First-principles data

[r2SCAN meta-GGA] Co2Ga2Ge2Ni3Zn2 (Immm): volume = 12.7 Å³ per atom
[DD-RSH-CAM with spin-orbit coupling] OsSbS (Fdd2): calculated band gap = 1.05 eV [lab value: OsSbS (P21/c): band gap 1.2 eV (thermal gap, from data above 700 K, resistivity vs temperature)]
[r2SCAN meta-GGA] LiNPt2Zr3 (Fd-3m): mean surface energy of the equilibrium shape = 1.61 J/m², flatness of the equilibrium shape = 1, elongation of the equilibrium shape = 1, sphericity of the equilibrium shape = 0.93, formation energy of a 5 nm particle = -1.009 eV per atom
[r²SCAN+rVV10] Ca2SnTe3 (P-3m1): calculated least direct gap = 1.57 eV
[DFT-LDA] Ga7Ge9Te8(0001) surface (R3m): surface energy = 0.09 J/m²
[r2SCAN meta-GGA] Lu15NiO40ScTi7 (P1): calculated band gap = 1.20 eV
[r2SCAN meta-GGA] K2PdSi5S12 (P4/n), (100) surface: surface energy = 0.10 J/m²
[r2SCAN meta-GGA] CdLaNi4 (F-43m): density = 8.93 g/cm³, energy above competing phases = 35 meV/atom, cohesive energy = 4.15 eV/atom, states at Fermi level = 0.46 per eV per atom
[the study of adsorption in BEEF-vdW (on RPBE's structures)] α-MoSi2 (I4/mmm), (001) surface, slab: large: spread of the adsorption energy of CO over BEEF-vdW's ensemble = 0.15 eV
[HSE06+D3] BiF8In (C2/c): energy of formation = -2.13 eV per atom
[r²SCAN+rVV10] As2CsSc4Te3 (P-6m2): net moment = 0.00 μB per atom
[r2SCAN meta-GGA] BeCu2SiTe4 (I-42m): density = 5.58 g/cm³, energy above competing phases = 34 meV/atom, cohesive energy = 3.35 eV/atom